an O vacancy with added H and F near the interface of SiO2 on the polar faces of 4H-SiC, 0.9 Å into the amorphous SiO2 from interface 1, the Si face, (0001), of 4H-SiC against SiO2
functional: r²SCAN
remark: one site in one model; its depth differs with its charge; not checked against measurements
passivation reaction energy (negative if exothermic) exchanging atoms with H2 molecules and F2 molecules (Fermi level at mid-gap of 4H-SiC): -3.88 eV
passivation reaction energy (negative if exothermic) from HF (Fermi level at mid-gap of 4H-SiC): -1.07 eV